Compound	System	Theory	Remark	Increase in resistance-area product over the clean boundary [fΩ m²]	RA product [fΩ m²]	R̄ [%]	Area-normalised Landauer conductance, G/A [×10¹⁵ S/m²]
W at the Σ5 (210)[001] symmetric tilt boundary in body-centred cubic Mo	substituting for Mo, 1.13 solute atoms per nm²	r2SCAN + Landauer transport	this method missed its lab check on pure metals' clean boundaries; the solute hardly binds there; the solute's site lies off the boundary plane; may not be converged	0.005	0.951	53.5	0.5631